Computed values

- Si₂CN₄ in Aea2, interstitial K atom: r2SCAN (remark: this charge state isn't settled) distance from the K atom to its nearest neighbour, N (charge -1) 2.61 Å, distance from the K atom to its nearest neighbour, N (charge -3) 2.67 Å
- monoclinic Ga₂O₃, H-vacancy pair (Hᵢ–V_Ga), 4-coordinate Ga site, mean Ga–O bond length 1.84 Å, spin-only moments 1 μB (charge -1) and 0 μB (charge -2), charge -1 in a higher-lying local minimum: r2SCAN (remark: from an extrapolated curve; such values missed their lab check) relaxation energy (charge -1, from the geometry of charge -2) 0.61 eV, Huang Rhys factor (charge -1, from the geometry of charge -2) 14
- Au at the coincidence interface of Mo(110) with N-terminated TiN(111), one solute atom per 0.98 nm², matched at 14:13 surface cells, rotated by 0.8°, TiN strained by 0.2% and -2.7%: r2SCAN (remark: not checked against measurements; an idealized interface, with no sites tried inside the TiN) segregation energy from a substitutional site in bulk Mo (negative if bound) (most stable site) -0.85 eV
- the intermediate in the aqueous cleavage of the Si-Ge bond of Si(GeH3)2(OH)-GeH3 (a cluster model of SiGe) by water (helped by NH3), 3 further explicit waters, etchant at 1 mol/L, direct path with no adduct; at this point: with the bond broken and a new group on the center: B3LYP-D4/C-PCM Si-Ge distance (bond to the leaving group) 4.232 Å